Simulation summary

Within DFT-r2SCAN, Sn2SbTe (R-3m) (remark: on (0001)) is found to have a r2SCAN-calculated potential of zero charge (PZC) of 0.25 V and an EDL capacitance computed with the r2SCAN functional of 13.0 μF/cm².